Simulation summary

compound	symmetry	method	net moment [μB per atom]
Ni2Hg3P10	R3m	PBE	0.00